Calculated properties

platinum digermanide (PtGe2) (No. 58) was studied in PBEsol, where its net magnetic moment μ equals 0.00 Bohr magnetons per atom.

Within r2SCAN, Al4TiO8 (C2/m) is found to have an a-axis lattice thermal conductivity at 300 K (r2SCAN, phonon BTE) of 10.81 W/(m·K), a lattice contribution to the thermal conductivity along b at 300 K (Boltzmann transport, r2SCAN meta-GGA) of 30.54 W/(m·K), a lattice thermal conductivity κL in the c direction at 300 K from the phonon BTE with the r2SCAN functional of 14.16 W/(m·K), a cutoff MFP giving half of the total lattice thermal conductivity at 300 K by the BTE with the r2SCAN meta-GGA of 33.5 nm, an isotopically pure average lattice thermal conductivity at 300 K (r2SCAN, BTE) of 18.87 W/(m·K) and a r2SCAN BTE 4ph share of heat-carrying phonon scattering at T = 300 K of 6.0 %.

wollastonite (calcium metasilicate) (No. 2) was studied in r2SCAN, where its calculated density equals 2.91 g/cc, its energy relative to competing phases equals -28 meV per atom and its cohesive energy of the solid equals 6.33 eV atom⁻¹. Experimentally, it has a density of 2.9 g/cm³ (wollastonite 1A, X-ray density).

Within HSE06, MgZn3O4 (No. 8) is found to have a larger of the electron and hole density-of-states effective masses (HSE06) of 2.72 m₀.